Calculated properties

DD-r2SCAN + one-dimensional multiphonon theory with HSE06 coupling gives a hafnium-site vacancy in o-HfO$_2$ (Pca2$_1$, No. 29) (μ$_{tot}$(q = 0) = 0 μB, μ$_{tot}$(q = -1) = 1 μB) (remark: the same atoms are lower as another defect; a lower electronic state was found; the carrier changes its orbital on the way; one vibration describes it poorly; other routes probably dominate; such values missed their lab check badly, and real capture can be far faster) a direct multiphonon capture cross-section at 300 K (hole capture at charge -1) of 3.3e-19 cm². r²SCAN predicts that Cr on C's site in C (Fd-3m) (neutral, 2 unpaired electrons) has a distance from Cr to C (the 4 nearest C) of 1.78 Å and a stretching force constant between Cr and C (the 4 nearest C) of 28.5 eV/Å². LDA on r2SCAN+rVV10 geometries gives a free-standing (001) film of 6 cation layers cut from polar orthorhombic (Pca21) Hf0.5Zr0.5O2 (polar axis c, Hf and Zr in alternate planes, with 1 × (O replaced by NH) on each face per 26 Å² cell, faces named by its polarization as cut) (remark: not checked against measurements; the film left that phase as it relaxed, and what it became depends on the search; sensitive to the arrangement of H) a vacuum level at the polarization's positive face minus that at its negative face of 0.31 eV. LDA on r2SCAN+rVV10 geometries predicts that a substrate-free film of 10 cation layers cut parallel to (11-20) from a wurtzite-type GaN crystal (P63mc) (after adsorption of 3 HF per 29 Å² on each of the two surfaces) (remark: not checked against measurements) has a surface energy (mean of both faces, relative to the crystal and free HF at 0 K) of -1.5 J/m², an energy relative to the bulk wurtzite (P63mc) phase and free HF at 0 K of -262.5 meV per cation and an energy change from the bare film (per HF taken up, negative if favorable) of -2.090 eV. DD-r2SCAN gives a fluorine interstitial in InGaZnO$_4$ (P2/m, No. 10) (ordered cations, spin moment of 1 μB in the 0 charge state and 0 μB in the -1 charge state) a mass-weighted displacement ΔQ between the charge states (0/-1) of 5.07 amu^½ Å and a largest displacement of an atom between the charge states (0/-1) of 0.61 Å. HSE predicts that H at an interstitial site in amorphous Ga-Zn oxide (Ga:Zn = 1:5 at. ratio) (average over 3 sites with 1 Zn around the site) (remark: a learned potential made the glass; not checked against measurements) has a lowest single-hop barrier (charge -1, H moves among the metals) of 0.64 eV. r2SCAN+rVV10 gives the removal of one surface atom as W(g) on initially bare W(110), after adsorbing 1.2 H per nm² (0.85 nm² cell) (remark: not checked against measurements; an upper bound) a removal energy (at the easiest site found, with any ligands taken from the surface) of 10.24 eV. HSE predicts that Co on La's site in hexagonal La2O3 (P-3m1) (in its lowest form at each charge) (remark: the supercell may bias an open shell's anisotropy; not checked against measurements) has a transition level above the valence band top at a hydrostatic volume change of -1.5% (0/-1) of 2.133 eV, a transition level above the valence band top at a hydrostatic volume change of +1.5% (0/-1) of 2.110 eV, a transition level above the valence band top at -2% biaxial strain in the (001) plane (0/-1) of 2.211 eV, a transition level above the valence band top at +2% biaxial strain in the (001) plane (0/-1) of 1.945 eV, a transition level above the valence band top at -1% strain under uniaxial stress along [100] in the most favourable orientation (0/-1) of 2.103 eV and a transition level above the valence band top at +1% strain under uniaxial stress along [100] in the most favourable orientation (0/-1) of 2.103 eV.